Calculated properties

[HSE] C (Fd-3m), vacancy paired with the vacancy (V_C–V_C), minimum-energy configuration at every charge state (remark: the spin is unsure; it may have changed its form): formation energy shift for q = 0 under -2% in-plane biaxial strain on (001), energetically preferred orientation = -533 meV
[HSE] diamond cubic Si (Fd-3m), N on Si's site next to interstitial O, in its lowest form at each charge (remark: it may have changed its form): change in defect formation energy at -2% biaxial strain in the (001) plane, most favorable orientation, charge state -1, Fermi level at the VBM = -454 meV